Calculations on InAlN₂ (space group P3m1, No. 156) with r²SCAN+D3(BJ) yield a static dielectric constant κ of 10.